[PBEsol ΔSCF on r2SCAN geometries] diamond cubic Si, arsenic–tellurium complex (As_Si–Te_Si), charge +1, atom: Te with 3 Si at 2.59 Å, part of the defect (remark: such values missed their lab check, which had only other elements; one k-point can split like atoms by about 0.3 eV): Te 3d core-level binding energy shift relative to substitutional Te on the Si site in charge state +2 = -0.90 eV